First-principles data

Task: estimate the r2SCAN meta-GGA result for ScHfGa₃ (Cmcm, no. 63).
Answer: imaginary part of the interband dielectric function at 0.5 eV 45, imaginary part of the interband dielectric function at 0.75 eV 27, imaginary part of the interband dielectric function at 1 eV 24, imaginary part of the interband dielectric function at 1.25 eV 20, imaginary part of the interband dielectric function at 1.5 eV 20 and imaginary part of the interband dielectric function at 2 eV 17

Q: What does r2SCAN meta-GGA give for YFePd₆ (P4/mmm, no. 123)?
A: The imaginary part of the interband dielectric function at 3 eV is 21 and the imaginary part of the interband dielectric function at 5 eV is 7.1.

Q: What does r2SCAN meta-GGA give for SnMoO₄ (I4₁md, no. 109)?
A: The imaginary part of the interband dielectric function at 3 eV is 0.63 and the imaginary part of the interband dielectric function at 5 eV is 3.9.

Task: estimate the r2SCAN meta-GGA result for CoNi₅Pt₂ (I4/mmm, no. 139).
Answer: imaginary part of the interband dielectric function at 3 eV 12 and imaginary part of the interband dielectric function at 5 eV 5.5

Q: What does r2SCAN meta-GGA give for ordered LaNi₂Sb₀.₅P₁.₅ (P4̄m2, no. 115)?
A: The imaginary part of the interband dielectric function at 3 eV is 9.9 and the imaginary part of the interband dielectric function at 5 eV is 8.0.

Task: estimate the r2SCAN meta-GGA result for Ca₃CuSi₃ (C2/m, no. 12).
Answer: imaginary part of the interband dielectric function at 3 eV 14 and imaginary part of the interband dielectric function at 5 eV 7.5

Q: What does r2SCAN meta-GGA give for ScIrAl (P6̄2m, no. 189)?
A: The imaginary part of the interband dielectric function at 3 eV is 18 and the imaginary part of the interband dielectric function at 5 eV is 8.1.

Q: What does r2SCAN meta-GGA give for LaNi₂Zn₃ (P6/mmm, no. 191)?
A: The imaginary part of the interband dielectric function at 0.5 eV is 70, the imaginary part of the interband dielectric function at 0.75 eV is 40, the imaginary part of the interband dielectric function at 1 eV is 37, the imaginary part of the interband dielectric function at 1.25 eV is 21, the imaginary part of the interband dielectric function at 1.5 eV is 16 and the imaginary part of the interband dielectric function at 2 eV is 12.

Q: What does r2SCAN meta-GGA give for Y₃Sc₂Mg (P4/mmm, no. 123)?
A: The imaginary part of the interband dielectric function at 3 eV is 9.2 and the imaginary part of the interband dielectric function at 5 eV is 5.3.

Q: What does r2SCAN meta-GGA give for Ta3CS3 (P21/m)?
A: The imaginary part of the interband dielectric function at 0.5 eV is 15, the imaginary part of the interband dielectric function at 0.75 eV is 12, the imaginary part of the interband dielectric function at 1 eV is 13, the imaginary part of the interband dielectric function at 1.25 eV is 16, the imaginary part of the interband dielectric function at 1.5 eV is 13 and the imaginary part of the interband dielectric function at 2 eV is 19.

Q: What does r2SCAN meta-GGA give for SrCu₆Al₆ (Immm, no. 71)?
A: The imaginary part of the interband dielectric function at 3 eV is 16 and the imaginary part of the interband dielectric function at 5 eV is 6.4.

Task: estimate the r2SCAN meta-GGA result for Ca₃NiPt₈ (R3̄m, no. 166).
Answer: imaginary part of the interband dielectric function at 0.5 eV 77, imaginary part of the interband dielectric function at 0.75 eV 53, imaginary part of the interband dielectric function at 1 eV 52, imaginary part of the interband dielectric function at 1.25 eV 39, imaginary part of the interband dielectric function at 1.5 eV 35 and imaginary part of the interband dielectric function at 2 eV 20